Simulation summary

Ca3ZnO4 (space group Cm) by HSE06, without spin-orbit coupling => calculated absorber energy bandgap (E_g) in the photodiode 3.78 eV
AgAsS2 (space group R-3) by HSE06, with r2SCAN's spin-orbit correction => calculated absorber energy bandgap (E_g) in the photodiode 2.15 eV
YRhO3 (space group Pnma) by HSE06, with r2SCAN's spin-orbit correction => calculated absorber energy bandgap (E_g) in the photodiode 2.61 eV
NaSi2N3 (space group Cmc21) by HSE06, without spin-orbit coupling => calculated absorber energy bandgap (E_g) in the photodiode 5.76 eV
Cs2SbBr5 (space group I4mm), wavelength: 200, thickness: 2000, diameter: 80, bias: 5, gap: HSE06, bands: semilocal by HSE06, with r2SCAN's spin-orbit correction => calculated absorber energy bandgap (E_g) in the photodiode 3.24 eV
Na2GeS3 (space group P2_1/c) by HSE06, with r2SCAN's spin-orbit correction => calculated absorber energy bandgap (E_g) in the photodiode 3.68 eV
La3Al5O12 garnet by HSE06, with r2SCAN's spin-orbit correction => calculated absorber energy bandgap (E_g) in the photodiode 5.23 eV
BaGe4O9 (space group P321), wavelength: 193, thickness: 2000, diameter: 50, bias: 3, gap: HSE06, bands: semilocal, electron mobility: 66 by HSE06, with r2SCAN's spin-orbit correction (remark: with an input set by hand) => calculated absorber energy bandgap (E_g) in the photodiode 5.22 eV
Zn2SiO5 (space group Imm2) by HSE06, without spin-orbit coupling => calculated absorber energy bandgap (E_g) in the photodiode 4.40 eV
Sr2Ca(BO3)2 (space group C2/c), wavelength: 213, thickness: 1000, diameter: 30, bias: 2, gap: HSE06, bands: semilocal by HSE06, with r2SCAN's spin-orbit correction => calculated absorber energy bandgap (E_g) in the photodiode 6.40 eV
Na2ZnSiO4 (space group Pc) by HSE06, without spin-orbit coupling => calculated absorber energy bandgap (E_g) in the photodiode 5.11 eV
NaBaTeF (space group P4/nmm) by HSE06, with r2SCAN's spin-orbit correction => calculated absorber energy bandgap (E_g) in the photodiode 3.30 eV